| formula | symmetry | case | theory | remark | result |
|---|---|---|---|---|---|
| CrB-type tantalum monoboride | - | +4.5% [100]/[010] shear strain | rev-vdW-DF2 | - | density of states N(E) averaged over approximately EF ± 0.2 eV 0.210 states/eV per atom; Fermi-surface average of vF 6.509 10⁵ m/s; E_strain 17.00 meV/atom; τ_shear 10.79 GPa |
| ScAg2Si2 | I4/mmm | on the lattice of EuAg2Si2 | PBEsol+U+SOC | - | density of states N(E) averaged over approximately EF ± 0.2 eV 0.295 states/eV per atom |
| InV2 | I4/mmm | - | DFT (LDA) | - | density of states N(E) averaged over approximately EF ± 0.2 eV 0.688 states/eV per atom; Fermi-surface average of vF 3.520 10⁵ m/s |
| Cu3Si (tricopper silicide) | Pm-3m | - | PBEsol+SOC | - | density of states N(E) averaged over approximately EF ± 0.2 eV 0.291 states/eV per atom; Fermi-surface average of vF 9.626 10⁵ m/s |
| AlIr2ZrY | I-4m2 | - | DFT-HSE06 | - | density of states N(E) averaged over approximately EF ± 0.2 eV 0.587 states/eV per atom |
| AlIn3NSb3 | Amm2 | +1.5% [010]/[001] shear strain | DFT-r2SCAN | - | density of states N(E) averaged over approximately EF ± 0.2 eV 0.208 states/eV per atom; E_strain 0.487 meV/atom; τ_shear 0.382 GPa |
| LaBa | Cmmm | - | WC | - | density of states N(E) averaged over approximately EF ± 0.2 eV 1.641 states/eV per atom; Fermi-surface average of vF 2.655 10⁵ m/s; unscreened plasma energy averaged over polarisation directions 3.689 eV; ρ × λ (directional average) 14.29 10⁻¹⁶ Ω m² |
| Mg2BaGe2 | I4/mmm | lattice fixed to that of BaMg2Au2 | WC | - | density of states N(E) averaged over approximately EF ± 0.2 eV 0.559 states/eV per atom |
| MnSc2O | R3m | - | DFT-r2SCAN | - | density of states N(E) averaged over approximately EF ± 0.2 eV 0.570 states/eV per atom; Fermi-surface average of vF 2.844 10⁵ m/s; spin polarization around the Fermi energy -20.55 %; largest local magnetic moment (spin contribution) 3.772 Bohr magnetons |
| Ru2TaMg | Fm-3m | - | BEEF-vdW | - | density of states N(E) averaged over approximately EF ± 0.2 eV 0.771 states/eV per atom; Fermi-surface average of vF 3.965 10⁵ m/s |
| Ga3La2Ca | P4/mmm | +1.2% [001] uniaxial strain | DFT-HSE06 | - | density of states N(E) averaged over approximately EF ± 0.2 eV 0.579 states/eV per atom |
| beta-MoB | Cmcm | +1% biaxial strain in the (010) plane, other dimensions held | LAK | - | density of states N(E) averaged over approximately EF ± 0.2 eV 0.433 states/eV per atom; Fermi-surface average of vF 5.907 10⁵ m/s; E_strain 4.360 meV/atom; average in-plane stress (tensile positive) 6.705 GPa |
| Cr2WTa | Fm-3m | - | HSEsol | - | density of states N(E) averaged over approximately EF ± 0.2 eV 0.532 states/eV per atom; Fermi-surface average of vF 5.831 10⁵ m/s |
| Al4NPAs2 | P-42m | - | DFT-PBEsol | - | density of states N(E) averaged over approximately EF ± 0.2 eV 0.037 states/eV per atom; isotropic shear modulus μ (Hill approximation) 49.23 GPa; E_Hill 125.9 GPa; C11 140.4 GPa; C12 71.59 GPa; C13 72.09 GPa |
| PdMgSrGe2 | I-4m2 | - | WC | - | density of states N(E) averaged over approximately EF ± 0.2 eV 0.329 states/eV per atom |
| Pt3MoMg2 | P4/mmm | - | mBEEF | - | density of states N(E) averaged over approximately EF ± 0.2 eV 0.392 states/eV per atom |
| SnRh5 | Cmmm | - | DFT-r2SCAN | - | density of states N(E) averaged over approximately EF ± 0.2 eV 1.159 states/eV per atom |
| MoTiS3Se | P3m1 | - | HSE06+D3(BJ) | - | density of states N(E) averaged over approximately EF ± 0.2 eV 0.180 states/eV per atom |
| ScGd3O | Pm-3m | under biaxial strain of +2.4% in the (001) plane, other dimensions fixed | DFT-HSE06 | not the ground state | density of states N(E) averaged over approximately EF ± 0.2 eV 0.446 states/eV per atom; spin polarization around the Fermi energy 26.83 %; largest local magnetic moment (spin contribution) 7.294 Bohr magnetons; E_strain 12.46 meV/atom; average in-plane stress (tensile positive) 3.195 GPa |
| HfVS2Te2 | P-3m1 | - | rVV10+SOC | - | density of states N(E) averaged over approximately EF ± 0.2 eV 0.705 states/eV per atom; largest local magnetic moment (spin contribution) 1.422 Bohr magnetons; largest single-atom μ_orb (magnitude) 0.035 Bohr magnetons |
| Pd2In3 | P-3m1 | -2.4% biaxial strain in the (0001) plane | optB86b-vdW | - | density of states N(E) averaged over approximately EF ± 0.2 eV 0.283 states/eV per atom |
| NiSc2Mg2 | I4/mmm | (001)-plane biaxial strain: -1% | rSCAN | - | density of states N(E) averaged over approximately EF ± 0.2 eV 0.526 states/eV per atom |
| Ni5Ir | Cmmm | (010)-plane biaxial strain: -0.75% | r2SCAN+rVV10 | - | density of states N(E) averaged over approximately EF ± 0.2 eV 1.132 states/eV per atom; spin polarization around the Fermi energy -67.58 %; largest local magnetic moment (spin contribution) 0.853 Bohr magnetons |
| ZrTaAg | P4/nmm | - | DFT-HSE06 | - | density of states N(E) averaged over approximately EF ± 0.2 eV 0.740 states/eV per atom |